Calculated properties

crystal	system	method	remark	+2/+1 transition energy with respect to the valence-band top of monoclinic HfO₂ [eV]
an O vacancy with added H near the interface of monoclinic HfO2(001) on amorphous SiO2	2.5 Å into the monoclinic HfO2 from interface 1	HISS	one site in one model; a metastable level in HSE06; the passivant doesn't stay bonded at the defect; a nearby site is lower; a lower state of another sort isn't counted; its depth differs with its charge; the same calculation in HSE06 missed its lab check	2.69